{"compound": "Mn₂HgSeTe₂", "space_group": "Cm", "method": "MACE-MPA-0 (machine-learned potential)", "remark": "not the ground state", "compression modulus [GPa]": 40}
{"compound": "Y₂Ir₂Zn", "space_group": "Immm", "method": "DFT-PBEsol", "compression modulus [GPa]": 133}